Calculated properties

LDA on r2SCAN+rVV10 geometries gives an unsupported 8-cation-layer (110) slab cleaved from ferroelectric o-Hf0.5Zr0.5O2 (Pca21) (polar axis: c, ordering: alternate Hf and Zr planes, adsorbate loading per face: 3 H2O per 37 Å²) (remark: the same calculation in r2SCAN+rVV10 missed its lab check) a surface formation energy (mean of both faces, relative to the crystal and free H2O at 0 K) of -0.72 J/m^2 and an E_ads per H2O on the clean slab (negative if exothermic) of -1.920 eV.

LDA on r2SCAN+rVV10 geometries predicts that an unsupported 4-cation-layer (011) slab cleaved from ferroelectric o-HfO2 (Pca21) (polar axis [001], adsorbed species: OH⁻ (positive face) and H⁺ (negative face), 1 each per 37 Å²) (remark: not checked against measurements) has a surface formation energy (mean of both faces, relative to the crystal and free H2O at 0 K) of 1.20 J/m^2, a ΔE vs. bulk m-phase (P21/c) and free H2O at 0 K of 743.9 meV per cation, a parent-crystal ΔE vs. bulk monoclinic (P21/c) of 48.6 meV per cation and a total-energy change per pair of compensating surface charges, relative to the bare film, with H2O consumed (negative if favored) of -3.699 eV.

r2SCAN on r2SCAN+rVV10 geometries predicts that a free-standing (-111) slab of monoclinic (P21/c) ZrO2 with 8 cation layers (F substituted for O at 2 F per O, 4 O replaced per 44 Å² on each face) (remark: not checked against measurements) has a surface formation energy (mean of both faces, relative to the crystal and free HF and H2O at 0 K) of -1.28 J/m^2, a ΔE vs. bulk m-phase (P21/c) and free HF and H2O at 0 K of -221.2 meV per cation, a formation energy of the F-substituted slab from the clean slab and HF with loss of H2O, per O replaced by 2 F (negative if favourable) of -1.673 eV and a vacuum-level difference ΔE_vac between the two sides (absolute value) of 0.00 eV.